Simulation summary

SrMg2PtIn in I4mm, No. 107 by r2SCAN+SOC => density of states within about 0.4 eV of the Fermi energy 0.502 states/eV per atom
Hf2CoSn in P2_1/m, No. 11, (0 1 0) slab, 3.6 Å thick layer by HSE06 hybrid DFT => E_vac − EF 3.70 eV
Cu2HgGeSSe3 in Cm, Zn substituting for Cu, 1 in 8 by optB88-vdW (remark: doubtful: it includes the strain energy of another functional's geometry) => ΔE_sub -0.43 eV
Pt2Pd10AsP in I4/mmm, No. 139 by r2SCAN meta-GGA => density of states within about 0.4 eV of the Fermi energy 0.696 states/eV per atom, energy of mixing ΔE_mix (reference states: PtPd5As and PtPd5P, both in space group P4/mmm) 2.742 meV per atom
MgCuP in P6_3mc, No. 186, (10-10) slab, 10.2 Å thick layer by GGA-PBEsol => E_vac − EF 4.33 eV
Rb2TcCl2I4 in C2/m, No. 12, (1 1 0) slab, 18.3 Å thick layer by HSE06 hybrid DFT (remark: doubtful: the run may have ended in a false, metastable or unconverged electronic or spin state) => density of states within about 0.2 eV of the Fermi energy 0.461 states/eV per atom
CsLiMgS2 in C2/m, neutral Mg vacancy, 30-atom cell by vdW-DF2 => net spin magnetisation per cell 2 μ_B, maximum site-projected spin moment 0.285 μ_B
Sb2Se2Te in R3m, No. 160, point defect Ir_{Sb} (next to 6 Se), 1-in-14 replacement by MACE-MPA-0 (machine-learned potential) (remark: doubtful: it includes the strain energy of another functional's geometry) => ΔE_sub 0.38 eV
SnZnO2 in Pm, No. 6, (0 1 0) slab, 11.9 Å thick layer by vdW-DF2 => conduction band minimum below the vacuum level 3.61 eV
η-Ti3Cu3O, point defect Cd_{Ti}, 1-in-12 replacement by HSE06 hybrid DFT => density of states within about 0.4 eV of the Fermi energy 0.552 states/eV per atom
Hf4MoC3N2 in R-3m, neutral C vacancy (next to 6 Hf), 30-atom cell by r2SCAN meta-GGA => density of states within about 0.4 eV of the Fermi energy 0.293 states/eV per atom
SiSb4Te7 in P-3m1, No. 164, point defect P_{Si}, 1-in-4 replacement by r2SCAN+rVV10 => theoretical energy of the lowest unoccupied state relative to the highest occupied state 0.000 eV